First-principles data

Crystal, System, Theory, Remark, A_iso(¹⁷O) [MHz], Smallest-magnitude ¹⁷O A-tensor principal component [MHz], Principal ¹⁷O hyperfine coupling constant of intermediate magnitude [MHz], Principal ¹⁷O hyperfine coupling constant of largest magnitude [MHz]
amorphous InGaZnO4, "O atom (neighbours Ga at 1.93 Å (which has 3 O), In at 2.18 Å (6 O), In at 2.18 Å (5 O), In at 2.23 Å (4 O); 2.77 Å from the defect) at an O vacancy holding one H (charge 0; as H on metal; the missing O was bonded to 2 In and 1 Ga; nearest metals Ga at 2.1 Å, Ga at 2.3 Å, In at 2.5 Å, In at 2.7 Å and In at 3.4 Å)", LAK on r²SCAN geometries, not checked against measurements; a learned potential made the glass; it may ionize in a larger cell; this form is never the stable one in HSE06, -87.0, -80.0, -80.0, -101